compound, space group, case, method, remark, result
ZnPtRb2, P-3m1, -, r2SCAN+rVV10, -, net magnetic moment μ 0.00 μB per atom
filled skutterudite Fe4CeP12, Im-3, -, r2SCAN, -, "four-phonon contribution to the total scattering rate of heat-carrying phonons at 300 K (BTE, r2SCAN) 4 %"
AuNbTi2, P4_2/mmc, -, r2SCAN+rVV10, -, current spin polarization (I_maj − I_min)/(I_maj + I_min) 0.0 %
Mo7La7O30, R-3, -, r2SCAN+U, -, density 6.09 g/cm^3; energy relative to competing phases 1 meV per atom
Zr3RbC2O2, R-3m, -, r2SCAN, -, smallest principal value of the phonon-limited resistivity tensor at 300 K 14.63 uOhm cm
MoTaNaO6, Cm, -, r2SCAN, -, electronic contribution to the dielectric constant 3.78
tetragonal CuI, -, -, r2SCAN+D4, -, net magnetic moment μ 0.00 μB per atom
Pd3TiMg2, P-3m1, -, PBEsol, -, enthalpy of formation -0.62 eV/atom
CaNbO4H, Pc, -, r2SCAN, -, electronic contribution to the dielectric constant 4.21; lowest zone-centre optical mode frequency 113 1/cm; highest phonon frequency at Γ with the non-analytical term correction 3429 1/cm; mean wavenumber of the polar vibrational modes 169 1/cm
SnNb2Sb3, Fmm2, -, "phonons alone in PBEsol, at 300 K", -, electron MFP at 300 K 4.8 nm
CoTh, Cmcm, -, PBEsol, -, enthalpy of formation -0.34 eV/atom
L10 GaTi, -, -, r2SCAN+rVV10, -, "largest principal value of the plasma frequency tensor 5.34 eV; plasma frequency anisotropy (ωp,max − ωp,min) 0.86 eV"
Zn2Be2P3, I-4m2, -, r2SCAN, -, net magnetic moment μ 0.00 μB per atom
RuLu2CCl2, Immm, -, "a learned potential, which relaxed it where DFT didn't", -, V (MLIP-relaxed) 18.68 A^3/atom; MLIP formation energy of the MLIP-relaxed structure -1.225 eV/atom; energy above hull after MLIP-only relaxation 331 meV per atom
LaNaO2, I4_1/amd, -, r2SCAN, -, net magnetic moment μ 0.00 μB per atom
TlGeBrCl2, Cm, -, r2SCAN+rVV10, -, minimum optical vibrational frequency 25 1/cm; highest phonon frequency at Γ with the non-analytical term correction 287 1/cm
NiCo3Zr5, I4mm, -, r2SCAN, the magnetic order is undecided, largest local moment 1.53 μ_B; saturation magnetisation μ_0M_s 0.20 T; spin polarization ratio at the Fermi energy (absolute value) 33 %; E(lowest non-FM order) − E(FM) 0.0 meV per magnetic atom
Rb2ZrS2F2, C2/m, start: r²SCAN, G0W0 from r2SCAN, -, lowest direct QP gap from one-shot GW starting from r2SCAN 3.64 eV; energy of the minimum direct gap above Eg in r²SCAN-based G₀W₀ 0.03 eV
Y6TeO12, R-3, -, r2SCAN, -, electronic contribution to the dielectric constant 3.86; lowest zone-centre optical mode frequency 119 1/cm; highest phonon frequency at Γ with the non-analytical term correction 702 1/cm
ordered BiI0.5Br0.5, C2/m, -, r2SCAN+rVV10, -, mh* along the heaviest direction 4.15 m₀; vertical energy spacing from the valence band edge to the next band below 0.41 eV; smallest vertical gap to the next band up among states near the conduction band edge 0.43 eV; smallest separation ΔE_min to the next band for near-edge hole states 0.31 eV; averaged effective mass of the heavier carrier type (electron or hole) 0.65 m₀
In2MgS4, I-4, -, r2SCAN, -, net magnetic moment μ 0.00 μB per atom
KAsH2, P21/m, -, G0W0 with spin-orbit coupling, -, calculated band gap 4.08 eV
Rb3HfAsS2, Cm, -, PBE, -, enthalpy of formation -1.00 eV/atom
InPb, P4/mmm, -, r2SCAN, -, density 9.25 g/cm^3; E_coh 2.59 eV/atom; N(EF) 0.48 per eV per atom